Simulation summary

| Crystal | Symmetry | Case | Functional | Remark | Result |
|---|---|---|---|---|---|
| CuAu-type In<sub>0.5</sub>Ga<sub>0.5</sub>As | - | (V<sub>As</sub> + Sn<sub>In</sub>) complex, In and Ga in alternate (001) planes (the real alloy is mostly random), charge 0, atom: As with 2 Ga at 2.49 to 2.50 Å, 1 In at 2.65 Å and 1 Sn at 2.73 Å, 2.7 Å from the defect | PBEsol ΔSCF on r2SCAN geometries | such values missed their lab check; one k-point can split like atoms by about 0.3 eV | core-level As 3d binding-energy shift (relative to the perfect crystal) 0.05 eV |
| cubic boron arsenide | F-43m | (Si<sub>B</sub> + Si<sub>B</sub>) complex, charge 0, atom: As with 2 B at 1.99 Å and 2 Si at 2.27 to 2.28 Å, 2.3 Å from the defect | PBEsol ΔSCF on r2SCAN geometries | such values missed their lab check; one k-point can split like atoms by about 0.3 eV | core-level As 3d binding-energy shift (relative to the perfect crystal) -0.49 eV |
| Al2O3 on As-terminated GaAs(001) | - | As atom (bonded to 2 Ga at 2.43 to 2.48 Å and 1 Al at 2.65 Å; 0.0 Å from the defect's centre; 0.5 Å into the GaAs from the interface) at an As dangling bond (backed by two Ga) (charge -1; 0.5 Å into the GaAs from the interface) in a stack | PBEsol ΔSCF on HSE06 geometries | atoms' shifts narrowly missed their lab check; one small model of the interface | core-level As 3d binding-energy shift (relative to the mean line inside the GaAs without the defect) -0.83 eV; initial-state part of the As 3d shift (relative to the mean line inside the GaAs without the defect) -0.78 eV; final-state (screening) part of the As 3d shift (relative to the mean line inside the GaAs without the defect) -0.05 eV |
| zincblende aluminum arsenide | - | point defect Ti<sub>Al</sub>, charge +1, atom: As with 1 Ti at 2.47 Å and 3 Al at 2.49 to 2.50 Å, 2.5 Å from the defect | HSE06 ΔSCF on r2SCAN geometries | such values missed their lab check; one k-point can split like atoms by about 0.3 eV | core-level As 3d binding-energy shift (relative to the perfect crystal) 0.39 eV |
| zincblende gallium arsenide | F-43m | point defect Re<sub>Ga</sub>, charge 0, atom: As with 1 Re at 2.40 Å and 3 Ga at 2.48 Å, 2.4 Å from the defect | HSE06 ΔSCF on r2SCAN geometries | such values missed their lab check; one k-point can split like atoms by about 0.3 eV | core-level As 3d binding-energy shift (relative to the perfect crystal) -0.09 eV |
| Al<sub>2</sub>O<sub>3</sub> on the As-terminated In<sub>0.5</sub>Ga<sub>0.5</sub>As(001) surface | - | As atom (bonded to 1 Ga at 2.45 Å, 1 Al at 2.59 Å and 1 In at 2.67 Å; 2.3 Å from the defect's centre; 0.8 Å into the In0.5Ga0.5As from the interface) at an As dangling bond (backed by one Al, one Ga and one In) with added OH (charge -2; 0.1 Å into the In0.5Ga0.5As from the interface) in a stack | HSE06 ΔSCF | atoms' shifts narrowly missed their lab check; one small model of the interface; the alloy is an ordered stand-in; the passivant doesn't stay bonded at the defect; the defect has rebonded away from its first site | core-level As 3d binding-energy shift (relative to the mean line inside the In0.5Ga0.5As without the defect) -0.82 eV |